DFT results

amorphous Si₃N₄ with 4.3×10¹⁴ cm⁻² NH₂ and 4.3×10¹⁴ cm⁻² NH, reaction N-H* + MoCl5 → N-MoCl4* + HCl at a full inhibitor layer of acetylacetone (enol) (bound by Hacac + NH2* → C5H7O2* + NH3; 3.4 per nm²), less one molecule per cell,, 1.16 nm² surface unit cell, gas-phase pressure of 10 Pa | transition-state theory on HSE06-D3(BJ)//r2SCAN+rVV10 (remark: not checked against measurements; from a constrained structure, not a true saddle; its edge-sharing tetrahedra may be unusually reactive; one patch of a glass that a learned potential made; the slab has a lower form; the true top may be higher; with estimated vibrations) | log10(r_net / s⁻¹) per site at 250 °C, competing reactions neglected: -3.9 | log10(r_net / s⁻¹) per site at 400 °C, competing reactions neglected: -3.4 | log10(r_net / s⁻¹) per site at 550 °C, competing reactions neglected: -3.2